DFT results

When ScYSe₃ (P2₁/m) is calculated with r²SCAN50, the computed smallest direct gap is 4.313 eV.